Co2Rb2RhS4 in #69; PBEsol; formation enthalpy: -0.73 eV atom⁻¹
ClSbSe in #12, sheet, number of layers: 1; LDA; CBM depth below vacuum: 5.08 eV
Ca2Ni4ZnP3 in P-4m2, neutral C interstitial, 30-atom cell, from the pure elements; LDA (remark: doubtful: it includes the strain energy of another functional's geometry); defect formation energy: 1.94 eV
BaGaIrO6(11-20) in #149, 10.4 Å slab; HSE06; CBM depth below vacuum: 5.81 eV
H3Tm in #194, Sr replacing Tm, on 1 of 6 sublattice sites; PBEsol; spin polarization P close to the Fermi level: -92.21 %; net spin magnetization integrated over the cell: 8.692 μB; largest single-site spin moment (m_max): 1.661 μB
GeNi3PtSi3 in #146, Pd replacing Pt, on 1 of 4 sublattice sites; r2SCAN; density of states within about 0.4 eV of the Fermi energy: 0.370 states/eV per atom
ordered In0.5Ga0.5P0.375As0.625 in #156, S replacing P (next to 3 Ga and 1 In), on 1 of 9 sublattice sites; r2SCAN; unit-cell parameter a: 4.113 Å; c lattice constant: 27.02 Å; avg. dopant–NN distance (4 neighbors): 2.601 Å; change in average atomic volume: 0.647 %
Fe3RuTi4 in #123; PBEsol; bulk modulus B: 215 GPa
NbS2Se2W in #8, Cl replacing S (site 3 of 4), on 1 of 8 sublattice sites; HSE06+D3(BJ) (remark: doubtful: the average over energy may be far from the value at the Fermi level itself, and can even change the other way); density of states within about 0.4 eV of the Fermi energy: 0.256 states/eV per atom
CdK2S4Sn(100) in #5, 17.7 Å slab; mBEEF; CBM depth below vacuum: 3.78 eV
CdO4Rb2Zn2(110) in #12, 13.1 Å slab; HSE06; distance between the top and bottom atomic planes of the slab: 12.83 Å; shortest interatomic contact: 1.839 Å
Ag3InZn3(0001) in #176, 11.6 Å slab; HSE06; WF: 4.48 eV